Simulation summary

* pristine AlN(10-10) after adsorption of 3.2 HBr/nm², 0.93 nm² cell: HSE06//r²SCAN+rVV10 shift of the vacuum level from the unmodified surface, relative to the potential deep in the slab 1.18 eV
* Cl-substituted monolayer MoS2 with 5.7 S atoms per nm² replaced, 1.40 nm² cell: HSE06//r²SCAN+rVV10 (remark: a rebuilt layer, which a real surface needn't reach) shift of the vacuum level from the unmodified surface, relative to the potential deep in the slab -0.69 eV
* a rearranged form of amorphous SiO2 with OH, after adsorbing 2.8 HF per nm², 1.45 nm² cell: r²SCAN+rVV10 (remark: a rebuilt layer, which a real surface needn't reach; one patch of a glass that a learned potential made) shift of the vacuum level from the unmodified surface, relative to the potential deep in the slab 0.71 eV
* pristine rutile SnO2(110) after substitution of 2 Cl for each of 7.0 O/nm², 1.29 nm² cell: RPBE//r²SCAN+rVV10 (remark: a rebuilt layer, which a real surface needn't reach; sensitive to the slab's thickness) shift of the vacuum level from the unmodified surface, relative to the potential deep in the slab 0.65 eV
* Ge(100) slab with HF uptake of 6.3 molecules per square nanometre, built from the bare p(2×2) surface with buckled dimers, 1.28 nm² cell: rev-vdW-DF2//r²SCAN+rVV10 (remark: a rebuilt layer, which a real surface needn't reach; r2SCAN+rVV10 missed its lab check on level shifts) shift of the vacuum level from the unmodified surface, relative to the potential deep in the slab 0.93 eV
* (2×1) Si(100) with H on every dimer atom, one each, after 6.8 nm⁻² of the H is displaced by Cl, 1.18 nm² cell: RPBE//r²SCAN+rVV10 (remark: r2SCAN+rVV10 missed its lab check on level shifts) shift of the vacuum level from the unmodified surface, relative to the potential deep in the slab 1.00 eV
* initially bare monoclinic ZrO2(-111), after replacing 3.0 O per nm² by S, 1.33 nm² cell: rev-vdW-DF2//r²SCAN+rVV10 shift of the vacuum level from the unmodified surface, relative to the potential deep in the slab 0.84 eV
* β-Si3N4(0001) (6.0 NH2/nm², 6.0 NH/nm²) after Br substitution of 4.0 NH2/nm², 1.50 nm² cell: HSE06//r²SCAN+rVV10 shift of the vacuum level from the unmodified surface, relative to the potential deep in the slab 1.68 eV
* GaN(0001) surface with 3/4 ML OH and 1/4 ML H2O atop Ga, after substitution of Br for 2.9 OH per nm², 1.05 nm² cell: rev-vdW-DF2//r²SCAN+rVV10 (remark: a rebuilt layer, which a real surface needn't reach; the polar slab has an unscreened field; the starting surface has a lower form) shift of the vacuum level from the unmodified surface, relative to the potential deep in the slab 0.43 eV
* HF-adsorbed bixbyite In2O3(111) (3.4 HF/nm², initially bare), 1.78 nm² cell: HSE06//r²SCAN+rVV10 (remark: a rebuilt layer, which a real surface needn't reach) shift of the vacuum level from the unmodified surface, relative to the potential deep in the slab 0.06 eV
* initially bare monoclinic HfO2(-111), after replacing 0.8 O per nm² by S, 1.31 nm² cell: rev-vdW-DF2//r²SCAN+rVV10 shift of the vacuum level from the unmodified surface, relative to the potential deep in the slab 0.23 eV
* OH-terminated MgO(111) (initial bridging hydroxyl density 13.1 nm⁻²) with 1.1 OH/nm² exchanged for Cl, 0.92 nm² cell: r²SCAN+rVV10 shift of the vacuum level from the unmodified surface, relative to the potential deep in the slab 0.94 eV